DFT results

| formula | space group | method | K0 [GPa] |
|---|---|---|---|
| Al₁₀Co₄TiTa | C2/m, monoclinic | SevenNet-0 (machine-learned potential) | 162 |
| IrCoTi₂As₂ | P-4m2, tetragonal | SevenNet-l3i5+D3(BJ) (machine-learned potential) | 140 |